At the PBEsol level, ordered Hg0.5Zn0.5Se [R-3m] shows a formation energy of -0.24 eV per atom.

According to PET-MAD-S 1.6 (machine-learned potential), TaNbO5 [P2/m] (+0.75% (001) biaxial strain) has an energy relative to the unstrained cell of 1.722 meV/atom and a mean in-plane stress, positive in tension of 2.746 GPa.

According to WC, ZrMoN2 [R-3m] (at 10 GPa) has a density of states within about 0.2 eV of the Fermi level of 0.508 states/eV per atom and a mean Fermi velocity of 5.052 10⁵ m/s.

At the PBE level, Ti4VAl2B3 [R-3m] shows a lattice constant a of 3.121 Å and a lattice constant c of 49.62 Å.

At the PBE level, Sr2TiNbO6 [P4/mmm] (remark: doubtful: it includes the strain energy of another functional's geometry) shows a formation energy of -2.98 eV per atom.

At the BLYP level, ordered Ge0.5Si0.5O2 [Cmmm] shows a volume of 9.1 Å³ per atom.

According to r2SCAN, Bi2RuTiO6 [P4/mmm] has a calculated band gap of 0.00 eV.

According to LDA, Sn7C [P-43m] (remark: doubtful: it includes the strain energy of another functional's geometry) has a formation energy of 0.44 eV per atom.

At the LDA level, Ca [I4/mmm] shows a density of states within about 0.2 eV of the Fermi level of 1.407 states/eV per atom and a mean Fermi velocity of 2.694 10⁵ m/s.

According to PBE, B2 AgGd (remark: doubtful) has a density of states within about 0.2 eV of the Fermi level of 1.021 states/eV per atom and a spin polarisation near the Fermi level of 26.94 %.

According to LDA, Cu3Au-type La3In [Pm-3m] has a density of states within about 0.2 eV of the Fermi level of 1.320 states/eV per atom.

According to PBE, GeSi2O6 [C222] has a lattice constant a of 5.197 Å, a lattice constant b of 9.141 Å, a lattice constant c of 5.725 Å, a density of 2.745 g/cm³ and a mean distance to the nearest neighbour of 1.648 Å.

At the r2SCAN level, Cd5Hg3Te8 [Pm] (Pm order with 50% unlike pairs) shows a calculated smallest direct gap of 0.457 eV.

According to r2SCAN, Pb2Cd3ZnSe6 [P4/mmm] (at 1 gigapascals) has a density of states within about 0.4 eV of the Fermi level of 0.118 states/eV per atom.

According to LDA (VWN), B19 WIr (+3.38% shear, axes [001] and [010]) has a calculated band gap of 0.00 eV.

At the PBE level, MoIr [P-6m2] shows a density of states within about 0.2 eV of the Fermi level of 0.796 states/eV per atom, a mean Fermi velocity of 5.622 10⁵ m/s and an energy relative to the P-3m1 structure of -309.4 meV/atom.